- cubic AuMoZr2 [Fm-3m, no. 225], (001)-plane biaxial strain: +3%: HISS softest optical mode frequency at q = 0 (negative if unstable) 118.8 cm^-1
- rhombohedral SSe3Sn4 [R-3m, no. 166], -1.2% strain applied along the [1-100] axis: r2SCAN softest optical mode frequency at q = 0 (negative if unstable) -58.86 cm^-1
- wurtzite InP, +4.5% shear deformation between [11-20] and [0001]: r2SCAN softest optical mode frequency at q = 0 (negative if unstable) 53.77 cm^-1
- orthorhombic SSc3Se2 [Immm, no. 71], +2% axial strain along [001] at fixed cross-section: r2SCAN softest optical mode frequency at q = 0 (negative if unstable) 98.67 cm^-1
- tetragonal AsLa2Te [P4/mmm, no. 123]: HISS softest optical mode frequency at q = 0 (negative if unstable) 64.78 cm^-1
- monoclinic MgTe4Zn3 [Pm, no. 6]: r2SCAN+D3(BJ)-ATM softest optical mode frequency at q = 0 (negative if unstable) 40.10 cm^-1, average high-frequency dielectric constant 6.921, long-wavelength refractive index n∞ averaged over polarisation directions 2.631
- cubic AlFeNiTi [F-43m, no. 216], (001)-plane biaxial strain: +1.5%: PBEsol softest optical mode frequency at q = 0 (negative if unstable) 210.6 cm^-1
- trigonal NTaW [P31m, no. 157]: PBEsol softest optical mode frequency at q = 0 (negative if unstable) 107.1 cm^-1, ρph(300 K) in the ab plane 69.85 μΩ cm, phonon-limited resistivity along the c axis at 300 K 40.60 μΩ cm, electron-phonon coupling constant λ 0.726, electron mean free path λ (300 K) 2.766 nm
- Ba3S2Te [P-3m1]: PBEsol softest optical mode frequency at q = 0 (negative if unstable) 60.00 cm^-1, average high-frequency dielectric constant 5.602, long-wavelength refractive index n∞ averaged over polarisation directions 2.367
- cubic IrNbTaTi [F-43m, no. 216]: SevenNet-0 (machine-learned potential) softest optical mode frequency at q = 0 (negative if unstable) 91.88 cm^-1
- trigonal Ga2NP [P3m1, no. 156], lattice parameters set to Ga2NAs values: r2SCAN softest optical mode frequency at q = 0 (negative if unstable) 74.67 cm^-1
- Li5Pd [P-62m]: MACE-MPA-0 (machine-learned potential) softest optical mode frequency at q = 0 (negative if unstable) 123.9 cm^-1
- orthorhombic Ir2Mn [Cmmm, no. 65]: r2SCAN softest optical mode frequency at q = 0 (negative if unstable) 97.74 cm^-1
- tetragonal In2LiSbTe2 [I-4m2, no. 119], (110)-plane biaxial strain: +1.5%: PET-OMAD-S (machine-learned potential) softest optical mode frequency at q = 0 (negative if unstable) 38.83 cm^-1
- rhombohedral MgO3Sb [R-3, no. 148]: SevenNet-0 (machine-learned potential) softest optical mode frequency at q = 0 (negative if unstable) 106.2 cm^-1
- CdZn3SSe3 [P3m1]: r2SCAN softest optical mode frequency at q = 0 (negative if unstable) 33.78 cm^-1, average high-frequency dielectric constant 6.162, long-wavelength refractive index n∞ averaged over polarisation directions 2.482
- monoclinic NaO2RbZn [C2/c, no. 15]: r2SCAN+D3(BJ) softest optical mode frequency at q = 0 (negative if unstable) 63.18 cm^-1, average high-frequency dielectric constant 3.181, long-wavelength refractive index n∞ averaged over polarisation directions 1.784
- Ag2Al2STeSe2 [C2]: PBEsol softest optical mode frequency at q = 0 (negative if unstable) 27.15 cm^-1
- Pb2CuAuO4 [P4/mmm]: PBEsol softest optical mode frequency at q = 0 (negative if unstable) -90.60 cm^-1
- Y4FeRuNi2 [I4/mmm], -1.5% biaxial strain in the (110) plane: r2SCAN softest optical mode frequency at q = 0 (negative if unstable) 86.90 cm^-1
- orthorhombic AgInSr [Imm2, no. 44]: PET-OMAD-S (machine-learned potential) softest optical mode frequency at q = 0 (negative if unstable) 58.75 cm^-1
- monoclinic HfNiS4Zr [Cm, no. 8], (001)-plane biaxial strain: +2%: r2SCAN softest optical mode frequency at q = 0 (negative if unstable) 94.05 cm^-1
- orthorhombic SSeSi [Ima2, no. 46], pressure: 8 GPa: LDA softest optical mode frequency at q = 0 (negative if unstable) 111.3 cm^-1
- monoclinic GeHNa [P21/m, no. 11], lattice parameters set to NaSnH values: PBEsol softest optical mode frequency at q = 0 (negative if unstable) 71.87 cm^-1
- monoclinic BrI2Sc [C2/m, no. 12]: LDA softest optical mode frequency at q = 0 (negative if unstable) 34.48 cm^-1
- rhombohedral GeS6Sc2Si [R3, no. 146]: LDA softest optical mode frequency at q = 0 (negative if unstable) 108.7 cm^-1
- cubic AuPdScSn [F-43m, no. 216]: HSE06 softest optical mode frequency at q = 0 (negative if unstable) 69.32 cm^-1
- rhombohedral BeHgS4Zn2 [R3m, no. 160], +0.75% strain applied along the [1-100] axis: r2SCAN softest optical mode frequency at q = 0 (negative if unstable) 28.37 cm^-1, average high-frequency dielectric constant 6.004, long-wavelength refractive index n∞ averaged over polarisation directions 2.450
- Al5AsSb4 [R3m], +1.5% shear strain between [0001] and [11-20]: MACE-MPA-0 (machine-learned potential) softest optical mode frequency at q = 0 (negative if unstable) 37.49 cm^-1
- hexagonal AuZn [P-6m2, no. 187], lattice parameters set to AuAl values: r2SCAN softest optical mode frequency at q = 0 (negative if unstable) 132.9 cm^-1
- tetragonal MoRu2W [I4/mmm, no. 139]: PET-OMAD-S (machine-learned potential) softest optical mode frequency at q = 0 (negative if unstable) 128.2 cm^-1
- tetragonal Nb5Ta2Ti [I4/mmm, no. 139]: PET-OMat-S (machine-learned potential) softest optical mode frequency at q = 0 (negative if unstable) 86.11 cm^-1